Calculated properties

crystal, case, method, remark, result
a-HfO2 (6.7 OH/nm²), "(cyclopentadienyl)trimethoxohafnium adsorbed on a full inhibitor layer of butanethiol (bound by BuSH + OH* → C4H9S* + H2O; 3.3 per nm²), 1.19 nm² supercell", ωB97M-V//r²SCAN+rVV10, not checked against measurements; one patch of a glass that a learned potential made, molecular adsorption energy (negative if bound) -0.84 eV
bare Ru(0001) slab, "reaction Hf(MeCp)2Me2 → C14H19Hf* + H* (by C-H scission; Hf(MeCp)2Me2 = dimethylbis(methylcyclopentadienyl)hafnium) at a full inhibitor layer of butanethiol (bound by BuSH → C4H9S* + ½ H2; 5.7 per nm²), less one molecule per cell,, 1.57 nm² surface unit cell, gas-phase pressure of 10 Pa", transition-state theory on rev-vdW-DF2//r²SCAN+rVV10, not checked against measurements; with estimated vibrations, Arrhenius activation energy of the reaction from the adsorbed state (250 °C) 1.85 eV; log10 of the rate constant of the reaction from the adsorbed state in s⁻¹ (250 °C) -6.5; log10 of the reverse rate constant in s⁻¹ (250 °C) 5.9; log10 of the reaction probability per collision (250 °C) -19.9
bare Cu(111) slab, "reaction Cu(hfac)2 → Cu(hfac)* + hfac* (Cu(hfac)2 = bis(hexafluoroacetylacetonato)copper) at a full inhibitor layer of aniline (bound by aniline → C6H6N* + ½ H2; 5.4 per nm²), 1.48 nm² supercell", r²SCAN+rVV10, "not checked against measurements; a lower path may exist; an inhibitor lifts off the surface, over an unknown barrier; crowded by its periodic images; from a constrained structure, not a true saddle; includes a rearrangement of the surface; the inhibitors move aside, over an unknown barrier", activation barrier (from the adsorbed state) 6.52 eV
amorphous Si3N4 with 4.3 NH2 and 4.3 NH per nm², "(cyclopentadienyl)tris(dimethylamido)hafnium adsorbed, 1.16 nm² cell, gas at 10 Pa", transition-state theory on HSE06-D3(BJ)//r²SCAN+rVV10, "not checked against measurements; a lower, reacted state exists; one patch of a glass that a learned potential made; the slab has a lower form", "log10 of the equilibrium fractional coverage by the intact molecule, ignoring reactions (250 °C) -4.5"
clean TiN(100) surface, "reaction Co(CO)3(NO) → O* + C3CoNO3* at a full inhibitor layer of butanethiol (bound by BuSH → C4H9S* + ½ H2; 5.6 per nm²), 1.78 nm² surface unit cell, gas-phase pressure of 10 Pa", transition-state theory on rev-vdW-DF2//r²SCAN+rVV10, "not checked against measurements; a higher saddle may lie on the way; an unconfirmed saddle; its electronic state is in doubt; the inhibitors move aside, over an unknown barrier; the reference layer relaxed to a lower form; with estimated vibrations", "log10 of the net rate per site in s⁻¹, ignoring competing reactions (250 °C) -28.3; log10 of the net rate per site in s⁻¹, ignoring competing reactions (350 °C) -25.8"
hydroxylated (0001) surface of hexagonal La2O3 with 10.0 OH groups per nm², "Mo(CO)6 adsorbed, 1.20 nm² supercell", r²SCAN+rVV10, "not checked against measurements; a lower, reacted state exists; the slab has a lower form; the surface has many forms, and lower ones may exist", molecular adsorption energy (negative if bound) -0.55 eV
"OH-terminated α-cristobalite SiO2(101) (single silanols, 4.9 OH/nm²)", "bis(cyclopentadienyl)ruthenium adsorbed, 1.63 nm² surface unit cell, gas-phase pressure of 10 Pa", transition-state theory on r²SCAN+rVV10, not checked against measurements, "log10 of the equilibrium fractional coverage by the intact molecule, ignoring reactions (250 °C) -5.5"
"bare cubic TaN(100), distorted", "reaction Hf(NMe2)4 → C8H23HfN4* + H* (by C-H scission, on the surface's metal atoms; Hf(NMe2)4 = tetrakis(dimethylamido)hafnium) at a full inhibitor layer of (dimethylamino)trimethylsilane (bound by SiMe3(NMe2) → SiC5H14N* + ½ H2; 1.9 per nm²), less one molecule per cell,, 1.54 nm² surface unit cell, gas-phase pressure of 10 Pa", transition-state theory on rev-vdW-DF2//r²SCAN+rVV10, not checked against measurements; its electronic state is in doubt; no path to this product was searched; the ideal slab's distortion is peculiar to this cell; with estimated vibrations, log10 of the reverse rate constant in s⁻¹ (250 °C) -0.1
bare Rh(111) slab, "reaction Ru(EtCp)2 → Ru(EtCp)* + EtCp* (Ru(EtCp)2 = bis(ethylcyclopentadienyl)ruthenium) at a full inhibitor layer of (dimethylamino)trimethylsilane (bound by SiMe3(NMe2) → SiC5H14N* + ½ H2; 2.0 per nm²), less one molecule per cell,, 0.99 nm² supercell", r²SCAN+rVV10, "not checked against measurements; from a constrained structure, not a true saddle; r2SCAN+rVV10's magnetism here may be an artefact", "transition-state energy (relative to the separated reactants) 0.12 eV; shift of the transition-state energy by the inhibitor (inhibited less uninhibited surface, each at its best site) 2.63 eV"
"disordered RuO2 layer on Ru(0001), with 3.8 OH per nm² (a model of ruthenium's native oxide)", "reaction Hf(NMe2)4 → C8H23HfN4* + H* (by C-H scission; Hf(NMe2)4 = tetrakis(dimethylamido)hafnium) at a full inhibitor layer of butanethiol (bound by BuSH + OH* → C4H9S* + H2O; 3.8 per nm²), 1.57 nm² cell", r²SCAN+rVV10, not checked against measurements; its electronic state is in doubt; one patch of a glass that a learned potential made, reaction energy (from the separated reactants to the adsorbed products) -0.11 eV
Si(110):H with one Si–H bond per top-layer atom, "reaction Si-H* + MoOCl4 → Si-Cl* + MoHOCl3, 1.25 nm² surface unit cell, gas-phase pressure of 10 Pa", transition-state theory on optB88-vdW//r²SCAN+rVV10, r2SCAN+rVV10 missed its lab check on sticking probabilities; an electron probably moves on adsorption; the path was followed in a higher electronic state; with estimated vibrations, log10 of the rate constant of the reaction from the adsorbed state in s⁻¹ (250 °C) -1.0
"amorphous WO3 slab with a surface OH density of 4.1 per nm², modeling the native oxide on tungsten", "reaction C5H13O2Si* + H2 → C5H14O2Si + H* at a full inhibitor layer of trimethoxy(propyl)silane (bound by Si(nPr)(OMe)3 + H* → SiC5H13O2* + CH4O; 2.0 per nm²), 1.46 nm² surface unit cell, gas-phase pressure of 10 Pa", transition-state theory on HSE06-D3(BJ)//r²SCAN+rVV10, r2SCAN+rVV10 missed its lab check on layers' densities and losses; one patch of a glass that a learned potential made; the saddle covers only part of the step; with estimated vibrations, log10 of the rate constant of the reaction from the adsorbed state in s⁻¹ (250 °C) -13.3
a-Al2O3 (7.2 OH/nm²), "reaction O-H* + InMe3 → O-InMe2* + CH4 (InMe3 = trimethylindium) at a full inhibitor layer of (dimethylamino)trimethylsilane (bound by SiMe3(NMe2) + H* → SiC3H9* + C2H7N; 2.7 per nm²), 1.11 nm² supercell", HSE06-D3(BJ)//r²SCAN+rVV10, "not checked against measurements; from a constrained structure, not a true saddle; one patch of a glass that a learned potential made; the slab has a lower form", "transition-state energy (relative to the separated reactants) 0.39 eV; activation barrier (from the adsorbed state) 1.16 eV; shift of the transition-state energy by the inhibitor (inhibited less uninhibited surface, each at its best site) 1.22 eV"
bare W(110) slab, "reaction MoCl5 → MoCl5* (between the inhibitors) at a full inhibitor layer of butanethiol (bound by BuSH → C4H9S* + ½ H2; 6.1 per nm²), less one molecule per cell,, 1.48 nm² surface unit cell, gas-phase pressure of 10 Pa", transition-state theory on r²SCAN+rVV10, "not checked against measurements; from a constrained structure, not a true saddle; the adsorbed precursor is ionized, so this holds only at about one per cell; the inhibitors move aside, over an unknown barrier; the reference layer relaxed to a lower form; the top may be a constrained point on the way into the layer; with estimated vibrations", "log10 of the net rate per site in s⁻¹, ignoring competing reactions (250 °C) 4.1; log10 of the net rate per site in s⁻¹, ignoring competing reactions (400 °C) 4.1; log10 of the net rate per site in s⁻¹, ignoring competing reactions (550 °C) 4.0"
"Si0.5Ge0.5(100)-(2×1), with one Cl on each dimer atom versus amorphous SiO2 with 4.1 OH per nm²", "initial uptake of SiCl4 with no inhibitor, precursor at 10 Pa", transition-state theory on HSE06-D3(BJ)//r²SCAN+rVV10 (no better than guessing on published processes), "r2SCAN+rVV10 missed its lab check on sticking probabilities; first steps on ideal surfaces, not a film's selectivity; one patch of a glass that a learned potential made; the limits are for a further step that takes 1 s or no time; the reference surface relaxed to a lower form; the slab has a lower form; this approach missed its lab check on selectivity", lower limit of log10 of the uptake rate on Cl-terminated SiGe over that on SiO2 (400 °C) -17.8; lower limit of log10 of the uptake rate on Cl-terminated SiGe over that on SiO2 (500 °C) -17.1; lower limit of log10 of the uptake rate on Cl-terminated SiGe over that on SiO2 (600 °C) -16.6; upper limit of log10 of the uptake rate on Cl-terminated SiGe over that on SiO2 (400 °C) -16.1; upper limit of log10 of the uptake rate on Cl-terminated SiGe over that on SiO2 (500 °C) -13.8; upper limit of log10 of the uptake rate on Cl-terminated SiGe over that on SiO2 (600 °C) -12.1
"bare tetragonal W2N(001), of the β-Mo2N type", "reaction Ru(EtCp)2 → C14H17Ru* + H* (by C-H scission, on the surface's metal atoms; Ru(EtCp)2 = bis(ethylcyclopentadienyl)ruthenium) at a full inhibitor layer of (dimethylamino)trimethylsilane (bound by SiMe3(NMe2) → SiC5H14N* + ½ H2; 2.0 per nm²), less one molecule per cell,, 1.46 nm² cell", optB88-vdW//r²SCAN+rVV10, not checked against measurements; its electronic state is in doubt; the slab has a lower form, reaction energy (from the separated reactants to the adsorbed products) -1.69 eV
OH-covered wurtzite CoO(0001) (5.7 bridging OH/nm²) as a model for the native oxide on Co, "HfCl4 adsorbed on a full inhibitor layer of 3-hexyne (bound by hexyne + H* → C6H11*; 2.8 per nm²), 1.40 nm² surface unit cell, gas-phase pressure of 10 Pa", transition-state theory on optB88-vdW//r²SCAN+rVV10, not checked against measurements; this method nearly closes the oxide's gap; with estimated vibrations, "log10 of the equilibrium fractional coverage by the intact molecule, ignoring reactions (250 °C) -8.8"
"pair of bare Cu(111) and, as its reference, amorphous SiO2 with 4.1 OH/nm²", "initial uptake of bis(tert-butylimido)bis(dimethylamido)molybdenum with no inhibitor, P_prec = 10 Pa", transition-state theory on rev-vdW-DF2//r²SCAN+rVV10 (no better than guessing on published processes), "this method missed its lab check on sticking probabilities; first steps on ideal surfaces, not a film's selectivity; one patch of a glass that a learned potential made; the limits are for a further step that takes 1 s or no time; the slab has a lower form; this approach missed its lab check on selectivity; uptake on SiO2 may be too high", lower limit of log10 of the uptake rate on Cu(111) over that on SiO2 (350 °C) -6.6
OH-terminated wurtzite ZnO(0001) with a bridging hydroxyl density of 5.6 nm⁻², "reaction O-[C3H9Si]* + MoO2Cl2 → O-MoOCl2(O[C3H9Si])* at a full inhibitor layer of (dimethylamino)trimethylsilane (bound by SiMe3(NMe2) + H* → SiC3H9* + C2H7N; 2.8 per nm²), 1.44 nm² supercell", HSE06-D3(BJ)//r²SCAN+rVV10, not checked against measurements; other bonds change too; the polar slab has an unscreened field; the top may be a constrained point on the way into the layer, transition-state energy (relative to the separated reactants) 0.65 eV
hydroxylated m-ZrO2(-111) with 4.5 bridging OH/nm², "reaction O-H* + Zr(NMe2)4 → O-Zr(NMe2)3* + HNMe2 (Zr(NMe2)4 = tetrakis(dimethylamido)zirconium) at a full inhibitor layer of aniline (bound by aniline + OH* → C6H6N* + H2O; 2.3 per nm²), less one molecule per cell,, 1.33 nm² supercell", rev-vdW-DF2//r²SCAN+rVV10, not checked against measurements; other bonds change too, "transition-state energy (relative to the separated reactants) -1.61 eV; activation barrier (from the adsorbed state) -0.02 eV; shift of the transition-state energy by the inhibitor (inhibited less uninhibited surface, each at its best site) 0.39 eV; reaction energy (from the separated reactants to the adsorbed products) -1.79 eV; reaction energy (from the separated reactants to the separated products) -1.96 eV"
bare Pt(111) slab, "reaction [C4H7O]* + MoCl5 → Cl* + [C4H7O]MoCl4* at a full inhibitor layer of butanal (bound by butanal → C4H7O* + ½ H2; 5.4 per nm²), 1.67 nm² supercell", r²SCAN+rVV10, an unconfirmed saddle; the reference layer relaxed to a lower form, reacting Mo-O distance at the transition state 2.12 Å; reacting Mo-Cl distance at the transition state 3.07 Å; reacting Cl-Pt distance at the transition state 2.38 Å
bare Mo(110) slab, "H2 adsorbed on a full inhibitor layer of N,N-dimethylaniline (bound by PhNMe2 → C8H10N* + ½ H2; 2.0 per nm²), 1.54 nm² supercell", transition-state theory on r²SCAN+rVV10, this method missed its lab check on layers' densities and losses, log10 of the prefactor of molecular desorption in s⁻¹ (250 °C) 12.2; log10 of the rate constant of molecular desorption in s⁻¹ (150 °C) 12.5; log10 of the rate constant of molecular desorption in s⁻¹ (250 °C) 12.5; log10 of the rate constant of molecular desorption in s⁻¹ (350 °C) 12.4; log10 of the rate constant of molecular desorption in s⁻¹ (450 °C) 12.4
"amorphous MoO3 with 4.1 OH per nm² (a model of molybdenum's native oxide), carrying the product of O-H* + Ru(EtCp)(NC4H4) → O-Ru(EtCp)* + pyrrole", "reaction Ru(EtCp)* + H2 → RuH* + EtCpH, 1.46 nm² cell, gas at 10 Pa", transition-state theory on rev-vdW-DF2//r²SCAN+rVV10, "not checked against measurements; from a constrained structure, not a true saddle; its electronic state is in doubt; one patch of a glass that a learned potential made; the precursor's own reaction is doubtful; with estimated vibrations", "log10 of the net rate per site in s⁻¹, ignoring competing reactions (150 °C) -21.4; log10 of the net rate per site in s⁻¹, ignoring competing reactions (250 °C) -15.8; log10 of the net rate per site in s⁻¹, ignoring competing reactions (350 °C) -11.9; log10 of the net rate per site in s⁻¹, ignoring competing reactions (450 °C) -9.2"